the gas-phase reaction SnMeCl3 → SnCl3 + Me by a collision-limit estimate on ωB97M-V//PBE0-D3(BJ) (remark: not checked against measurements) → common logarithm of an upper bound on the high-pressure-limit rate constant in s⁻¹ at 200 °C -13.3, common logarithm of an upper bound on the high-pressure-limit rate constant in s⁻¹ at 300 °C -7.8, common logarithm of an upper bound on the high-pressure-limit rate constant in s⁻¹ at 400 °C -3.9
gas-phase reaction PMe2(vinyl) → PMe2 + vinyl by a collision-limit estimate on CCSD(T)//PBE0-D3(BJ) (remark: not checked against measurements) → common logarithm of an upper bound on the high-pressure-limit rate constant in s⁻¹ at 200 °C -18.7, common logarithm of an upper bound on the high-pressure-limit rate constant in s⁻¹ at 300 °C -12.1, common logarithm of an upper bound on the high-pressure-limit rate constant in s⁻¹ at 400 °C -7.5
gas-phase reaction ZnMe(acac) → Zn(acac) + Me, acac: acetylacetonato by a collision-limit estimate on r2SCAN-D4//PBE0-D3(BJ) (remark: not checked against measurements) → common logarithm of an upper bound on the high-pressure-limit rate constant in s⁻¹ at 200 °C -14.3, common logarithm of an upper bound on the high-pressure-limit rate constant in s⁻¹ at 300 °C -8.7, common logarithm of an upper bound on the high-pressure-limit rate constant in s⁻¹ at 400 °C -4.7
gas-phase reaction BiCl2(NEt2) → BiCl2 + NEt2 by a collision-limit estimate on ωB97M(2)//PBE0-D3(BJ) (remark: not checked against measurements) → common logarithm of an upper bound on the high-pressure-limit rate constant in s⁻¹ at 200 °C -2.0, common logarithm of an upper bound on the high-pressure-limit rate constant in s⁻¹ at 300 °C 1.8, common logarithm of an upper bound on the high-pressure-limit rate constant in s⁻¹ at 400 °C 4.4
gas-phase reaction AlMeCl2(CO) → AlMeCl2 + CO by a collision-limit estimate on PBE0-D3(BJ) (remark: not checked against measurements) → common logarithm of an upper bound on the high-pressure-limit rate constant in s⁻¹ at 200 °C 12.1, common logarithm of an upper bound on the high-pressure-limit rate constant in s⁻¹ at 300 °C 13.0
gas-phase reaction TeMe(NiPr2) → TeMe + NiPr2 by a collision-limit estimate on PBE0-D3(BJ) (remark: not checked against measurements; spin-orbit coupling is treated only roughly) → common logarithm of an upper bound on the high-pressure-limit rate constant in s⁻¹ at 200 °C 1.5, common logarithm of an upper bound on the high-pressure-limit rate constant in s⁻¹ at 300 °C 4.6, common logarithm of an upper bound on the high-pressure-limit rate constant in s⁻¹ at 400 °C 6.8
the gas-phase reaction AsI → As + I by a collision-limit estimate on PBE0-D3(BJ) (remark: not checked against measurements) → common logarithm of an upper bound on the high-pressure-limit rate constant in s⁻¹ at 200 °C -9.0, common logarithm of an upper bound on the high-pressure-limit rate constant in s⁻¹ at 300 °C -5.0, common logarithm of an upper bound on the high-pressure-limit rate constant in s⁻¹ at 400 °C -2.1
the gas-phase reaction Bi(vinyl)Cl2 → BiCl2 + vinyl by a collision-limit estimate on CCSD(T)//PBE0-D3(BJ) (remark: not checked against measurements) → common logarithm of an upper bound on the high-pressure-limit rate constant in s⁻¹ at 200 °C -7.6, common logarithm of an upper bound on the high-pressure-limit rate constant in s⁻¹ at 300 °C -3.0, common logarithm of an upper bound on the high-pressure-limit rate constant in s⁻¹ at 400 °C 0.2
gas-phase reaction AlMe2Cl(CO) → AlMe2Cl + CO by a collision-limit estimate on PBE0-D3(BJ) (remark: not checked against measurements; at the collision or kT/h limit) → common logarithm of an upper bound on the high-pressure-limit rate constant in s⁻¹ at 200 °C 13.0
gas-phase reaction InH2(CF3) → InH(CF3) + H by a collision-limit estimate on ωB97M-V//PBE0-D3(BJ) (remark: not checked against measurements) → common logarithm of an upper bound on the high-pressure-limit rate constant in s⁻¹ at 200 °C -16.7, common logarithm of an upper bound on the high-pressure-limit rate constant in s⁻¹ at 300 °C -11.0, common logarithm of an upper bound on the high-pressure-limit rate constant in s⁻¹ at 400 °C -6.9
gas-phase reaction MoCl3(OiPr)2 → MoCl2(OiPr)2 + Cl by a collision-limit estimate on r2SCAN-D4//PBE0-D3(BJ) (remark: not checked against measurements) → common logarithm of an upper bound on the high-pressure-limit rate constant in s⁻¹ at 200 °C -15.6, common logarithm of an upper bound on the high-pressure-limit rate constant in s⁻¹ at 300 °C -9.9, common logarithm of an upper bound on the high-pressure-limit rate constant in s⁻¹ at 400 °C -5.9
gas-phase reaction ZrCpMe3 → ZrCpMe2 + Me by a collision-limit estimate on ωB97M(2)//PBE0-D3(BJ) (remark: not checked against measurements) → common logarithm of an upper bound on the high-pressure-limit rate constant in s⁻¹ at 200 °C -15.5, common logarithm of an upper bound on the high-pressure-limit rate constant in s⁻¹ at 300 °C -9.7, common logarithm of an upper bound on the high-pressure-limit rate constant in s⁻¹ at 400 °C -5.6